Compound & Space group & System & Theory & Result \\
\hline
SrSiV2O8 & P-3 & (10-10) surface, 13.8 Å film & WC & VBM depth below vacuum 8.13 eV \\
U2RhC2 & I4/mmm & - & PBEsol & magnetic moment per atom 0.31 μB/atom \\
Ir$_7$NiSn$_2$Ge$_2$ (iridium nickel tin germanide) & Cm & - & SevenNet-l3i5 (machine-learned potential) & G$_H$ 48.62 GPa; aggregate Young's modulus Y (VRH) 135.7 GPa; frequency of the highest optical mode at Γ in the computed cell 239.7 cm^-1; E$_{mix}$ (ref. Ir$_7$NiGe$_4$ and Ir$_7$NiSn$_4$, both C2/m) 6.187 meV per atom; Hill-averaged Poisson ratio 0.395; aggregate compressional wave velocity V$_P$ 4.190 km/s \\
Ba-Mg-Cu compound BaMgCu$_2$ & P6$_3$/mmc & Ag$_{Cu}$, 1 out of 16 & r2SCAN & substitution energy E$_{sub}$ -0.33 eV \\